diamond cubic elemental silicon [Fd-3m, #227], Te_Si-C_Si associate, charge +1, spin 1/2, about C3v symmetry, nucleus: Si with 4 Si at 2.35 to 2.36 Å, 5.51 Å from the atom with the most spin, mean of 3 alike by HSE (remark: sensitive to the k-mesh; the isotropic part lacks core polarization) => ²⁹Si HFC Axx (principal value of smallest magnitude) -9.31 MHz, median-magnitude eigenvalue of A(²⁹Si) -9.69 MHz, largest-magnitude principal component of A(²⁹Si) -14.5 MHz
alpha-quartz SiO2 [P3221], C on Si's site next to interstitial K, charge 0, spin 1/2, about C1 symmetry, nucleus: Si with 4 O at 1.60 to 1.64 Å, 2.67 Å from the atom with the most spin by HSE (remark: the isotropic part lacks core polarization) => ²⁹Si HFC Axx (principal value of smallest magnitude) -12.0 MHz, median-magnitude eigenvalue of A(²⁹Si) -12.1 MHz, largest-magnitude principal component of A(²⁹Si) -17.6 MHz
3C-carborundum [F-43m, #216], Zn_Si defect, 3C polytype, charge +1, spin 3/2, about Td symmetry, nucleus: Si with 4 C at 1.88 to 1.89 Å, 4.64 Å from the atom with the most spin, mean of 12 alike by HSE (remark: the isotropic part lacks core polarization) => ²⁹Si HFC Axx (principal value of smallest magnitude) -0.37 MHz, median-magnitude eigenvalue of A(²⁹Si) 0.74 MHz, largest-magnitude principal component of A(²⁹Si) 0.83 MHz